When tetragonal Mg2RhPt9 [P4/mmm, no. 123] is calculated with DFT (r2SCAN), the total magnetic moment per atom is 0.00 μB/atom.

When tetragonal Ti2MoNi9 [P4/mmm, no. 123] is calculated with DFT (r2SCAN), the total magnetic moment per atom is 0.18 μB/atom.

We ran DFT (r2SCAN) on orthorhombic MnFe2Ge3 [Cmmm, no. 65] and found that its total magnetic moment per atom is 0.00 μB/atom.

When triclinic K2PbCoCl6 [P-1, no. 2] is calculated with r2SCAN+U+rVV10, the total magnetic moment per atom is 0.00 μB/atom.